First-principles data

## trigonal IrPdPt (P3m1, trigonal)
r2SCAN meta-GGA results
colour CIELAB (L*): 90
colour CIELAB (a*): -1
colour CIELAB (b*): 4
colour CIELAB (C*): 4